DFT results

formula  space group  system  method  remark  result
LiBa2AgAs2  P-6m2  -  vdW-DF-cx  -  volume 27 Å³/atom
FeAl2Si  P63/mmc  -  HSE06  without LO-TO splitting  highest zone-center phonon frequency 422 cm-1
ZrSe  P4/nmm  on the lattice of ZrS  r2SCAN  doubtful  mean Fermi velocity 4.289 10⁵ m/s
CaSn2Bi  P4/mmm  -  RPA@r2SCAN  -  formation energy -0.3 eV/atom
In2MnZnF6  Fm-3m  -1% biaxial strain in the (110) plane  r2SCAN  -  net magnetic moment 0.5 μB/atom
Sc3Pt2Ga  P4/mmm  -  PBEsol  -  formation energy -1.0 eV/atom
ScIr2Ga  Fm-3m  -1% biaxial strain in the (110) plane  HSE06  -  volume 15 Å³/atom
SrAuSi  P-6m2  -  r2SCAN  -  lattice constant a 4.283 Å; lattice constant c 4.634 Å; density 7.053 g/cm³; mean distance to the nearest neighbour 2.778 Å